- Cl/Cu(111) (single adatom): DFT-PBEsol (remark: the same calculation in r2SCAN+rVV10 missed its lab check on barriers) hopping diffusion barrier in the easiest direction 0.091 eV
- single Co adatom on Ru(0001) with Ni in a quarter of its top layer: r2SCAN+rVV10 (remark: not checked against measurements; the added element's arrangement is assumed) hopping diffusion barrier in the easiest direction 0.228 eV